DFT results

Formula; Symmetry; Theory; Result
ordered Ba0.5Sr2.5Zn2; P4/mmm, #123; r2SCAN; D(EF) 0.76 per eV per atom
BaMgBi3; Pbcm, #57; r2SCAN+rVV10; "modulus of the magnesium nuclear quadrupole coupling e²Qq/h 7.78 MHz; max. NQR freq. (Mg) 2.33 MHz"